Computed values

Within EAM (force field), the (110) Pt5NiCu4 surface (space group P4/mmm) (film 7.7 angstroms in thickness) is found to have an E_surf of 2.5 J/m2.